| Formula | System | Method | Remark | Nuclear quadrupole coupling constant C_Q of ¹⁷O [MHz] | Electric field gradient asymmetry parameter |
|---|---|---|---|---|---|
| low-density a-InGaZnO4 (ρ = 5.53 g/cm³) | O atom (bonded to 2 In and 1 Zn; 3.04 Å from the defect) (the lower in coupling of 2 such) at an O vacancy holding one H (charge +1; as H on metal; the missing O was bonded to 3 In and 1 Zn; nearest metals In at 1.8 Å, In at 2.5 Å, In at 2.8 Å, In at 2.9 Å and Zn at 3.0 Å) | r2SCAN | such values missed their lab check; a learned potential made the glass | 5.30 | 0.24 |